Hf1 O8 Sr6 (space group Fm-3m) | DFT (r2SCAN) | ΔEf: -3.18 eV/atom